Simulation summary

Crystal	Symmetry	Theory	Result
AgAuS	Cmcm	PBEsol	me* 0.11 m_e
chromium arsenate	I-4	CHGNet 0.3.0 (machine-learned potential)	shear modulus (VRH average) 12.50 GPa; isotropic Young's modulus in the Voigt–Reuss–Hill (VRH) scheme 31.20 GPa; elastic constant C11 53.17 GPa; elastic constant C12 6.00 GPa; elastic constant C13 11.22 GPa; elastic constant C33 28.14 GPa
Sr2HfPbO6	Fm-3m	PBE	E_form -2.45 eV atom⁻¹
GaTa₂	P6₃/mmc	PBE	lattice parameter a 4.640 Å; c lattice constant 5.489 Å; mass density 14.01 g/cm³; mean nearest-neighbour distance 2.701 Å